[DFT-LDA] Nb2Mo3S7Se3, free-standing 2D crystal (remark: doubtful): ionization potential = 6.0 eV
[WC] RbCl2F(110) slab in P4/mmm, No. 123, 14.0 Å thick layer: ionization potential = 5.8 eV
[rMS-RPBEl] gallium diiodide (GaI2) in C2, No. 5, (100) surface, 16.5 Å thick layer: ionization potential = 6.4 eV
[DFT (PBEsol)] BaCdBiF, (100) film, about 9 Å thick (on the ordered crystal's own axes), with Sb for the outermost Bi: ionization potential = 3.0 eV
[HSE06 hybrid DFT] Ba2Se3 in Cmc21, (010) surface, 17.6 Å film: ionization potential = 4.6 eV
[r²SCAN+rVV10] KLiS(100) slab in P4/nmm, No. 129, 4.3 Å thick layer: ionization potential = 3.2 eV
[HSE06 hybrid DFT] InGaSe3 in Cc, (010) surface, 11.9 Å film: ionization potential = 6.4 eV
[HISS] GaAlBAs3(100) slab in Imm2, No. 44, 9.4 Å thick layer: ionization potential = 5.3 eV
[DFT (PBEsol)] CdZn2SSe2(100) slab in I-4m2, No. 119, 8.0 Å thick layer: ionization potential = 5.6 eV
[HSE12] magnesium telluride (MgTe), (010) slab, around 14 Å in thickness: ionization potential = 6.5 eV
[AM05] NaLiZnSe2(010) slab in C2/m, No. 12, 4.0 Å thick layer: ionization potential = 5.0 eV
[optB86b-vdW] GeSi5(10-11) slab in R32, No. 155, 11.1 Å film with H-terminated surfaces: ionization potential = 4.8 eV
[HSE06+D3(BJ)] La2PbI2 in P-3m1, No. 164, free-standing 2D crystal, 1 monolayer: ionization potential = 4.6 eV
[HSE06 hybrid DFT] rocksalt strontium polonide(001) slab, 13.5 Å thick layer: ionization potential = 4.8 eV
[HSE06 hybrid DFT] BaZnSi in P63/mmc, (11-20) surface, 6.4 Å film: ionization potential = 3.3 eV
[rev-vdW-DF2] mercuric bromide (HgBr2) in P-3m1, No. 164, free-standing 2D crystal, 4 monolayers: ionization potential = 7.1 eV